DFT results

Al4CN2O (I-42m) by r2SCAN+D4 → minimum optical phonon frequency ω$_{min}$ at the Γ point (imaginary modes negative) 317.6 1/cm, ε$_∞$ (isotropic average) 4.612, n$_{avg}$ (long-wavelength limit, mean over directions) 2.148, optical birefringence (extraordinary minus ordinary) -0.014
Mg$_2$O$_8$W$_3$ (P6$_3$mc) by vdW-DF3-opt2 (remark: doubtful: the cells may differ in a second way, such as a distortion that only some of them made, so their differences needn't come from the stated change) → volume per atom 12 Å³ per atom
GeSi$_7$Ta$_4$ (P4mm) by MACE-MPA-0 (machine-learned potential) → C44 127.3 GPa, Voigt-Reuss-Hill Poisson ratio ν$_{VRH}$ 0.235, longitudinal sound speed in the polycrystalline material 5.916 km s⁻¹, transverse wave speed c$_T$ in a polycrystalline solid 3.481 km s⁻¹, Debye temperature derived from elastic moduli 467.9 K
Cs$_2$H$_5$KOZr (I4mm), -1% strain applied along the [100] axis by PBEsol → strain energy E$_s$ 0.195 meV per atom, stress along the uniaxial loading direction (positive for tension) -0.314 GPa
Ba3Mg2 (P-3m1) by WC → E$_{form}$ 0.1 eV/atom
PtRhTa (P6$_3$/mmc) by PET-OMat-S (machine-learned potential) → shear modulus (VRH average) 62.06 GPa, Hill-averaged Young's modulus 171.6 GPa, C11 368.0 GPa, C12 269.2 GPa, C13 122.8 GPa, C33 425.7 GPa
Ga$_2$Se$_3$TeTl$_2$ (R3m), +2.4% biaxial strain in (0001), no Poisson relaxation by rVV10 → computed energy gap 0.1 eV
Al$_3$Co$_2$Rh (Cmmm) by r2SCAN → D$_{calc}$ 6.976 g/cm^3, mean nearest-neighbor separation 2.456 Å, unit-cell parameter a 4.074 Å, lattice parameter b 12.20 Å, c lattice constant 2.891 Å, ⟨d⟩ from the Co site to its 8 NNs 2.483 Å
SnTiMoS5Se (Cm) by r2SCAN+rVV10 (remark: doubtful: the cell and its end members may not have kept one structure) → alloy formation enthalpy from the Cm parent compounds SnTi$_2$S$_5$Se and SnMo$_2$S$_5$Se 67.28 meV per atom
Ag$_2$CsRbTe$_2$ (P$\bar{3}$m1) by LDA → volume per atom 33 Å³ per atom
AsMo$_4$P$_7$ (P3m1) by r2SCAN → highest phonon frequency at q = 0 for the cell used in the calculation 528.9 1/cm, alloy formation enthalpy from the P$\bar{6}$m2 parent compounds MoAs$_2$ and MoP$_2$ 8.150 meV per atom
Cs$_2$O$_5$P$_2$S (Imm2) by PBEsol → E$_{form}$ -2.0 eV/atom
La$_2$O$_5$Pd$_2$ (P4$_2$/m), shear strain of +4.5% between the [001] and [110] directions by PBEsol (remark: without LO-TO splitting) → maximum zone-center phonon frequency (no LO-TO splitting) 559 1/cm
anti-Ruddlesden-Popper Ca4Sb2O (I4/mmm) by rev-vdW-DF2 → computed direct gap E$_g$,dir 1.149 eV
chalcopyrite copper gallium telluride (I$\bar{4}$2d) by HSE12s → computed energy gap 1.5 eV [experiment: band gap 1.24 eV (chalcopyrite, direct)]
Fe3PbSb2 (P-6m2) by BEEF-vdW → magnetic moment 1.3 μB per atom
ZrTaSi (I4/mmm) by r2SCAN (remark: without LO-TO splitting) → maximum zone-center phonon frequency (no LO-TO splitting) 352 1/cm
zinc tantalate (C2/m) by RPA@r2SCAN → E$_{form}$ -2.7 eV/atom
GaHfTa (Ima2) by PBEsol → longitudinal sound speed in the polycrystalline material 4.735 km s⁻¹, transverse wave speed c$_T$ in a polycrystalline solid 2.766 km s⁻¹, Debye temperature derived from elastic moduli 350.8 K
perovskite AlCTi$_3$, (001) biaxial strain, ε = +2.4% by PBEsol → minimum optical phonon frequency ω$_{min}$ at the Γ point (imaginary modes negative) 212.7 1/cm
Li2Tl2STe3 (C2), -1% biaxial strain in the (001) plane by HSE06 (remark: without LO-TO splitting) → maximum zone-center phonon frequency (no LO-TO splitting) 373 1/cm
Na6B2AsP3 (R3) by PBEsol → static dielectric constant 12
Be$_2$Mg$_2$Se$_3$Te (R3m), ε = +2% along [1$\bar{1}$00], all other strain components zero by PBEsol (remark: doubtful) → ε$_∞$ (isotropic average) 5.899, n$_{avg}$ (long-wavelength limit, mean over directions) 2.429
AgAu$_3$SbSn (Pmm2) by PET-MAD-S 1.6 (machine-learned potential) → highest phonon frequency at q = 0 for the cell used in the calculation 131.6 1/cm, alloy formation enthalpy from the P4mm parent compounds Ag$_4$SnSb and Au$_4$SnSb -46.03 meV per atom
CuNaS (P4/nmm) by r2SCAN+D3(BJ) → computed energy gap 0.8 eV
Ba$_2$Rh (Fm$\bar{3}$m) by HSE06 → computed energy gap 0.0 eV
GaLa$_2$Zn (Pmm2) by HSE06 (remark: without LO-TO splitting) → maximum zone-center phonon frequency (no LO-TO splitting) 154 1/cm
C$_4$CrNb$_3$ (Pm$\bar{3}$m) by HISS (remark: without LO-TO splitting) → maximum zone-center phonon frequency (no LO-TO splitting) 646 1/cm
Ga$_2$S$_2$Se$_2$Sr (Cccm) by optB88-vdW → E$_{form}$ -1.2 eV/atom
CoFe$_3$Ni (Cmcm) by PBEsol → magnetic moment 1.9 μB per atom
CuO$_2$Pd (C2/m) by MACE-MPA-0 (machine-learned potential) → bulk modulus K 71 GPa
B$_2$FeMn (Amm2) by HISS → longitudinal sound speed in the polycrystalline material 7.485 km s⁻¹, transverse wave speed c$_T$ in a polycrystalline solid 4.934 km s⁻¹, Debye temperature derived from elastic moduli 781.8 K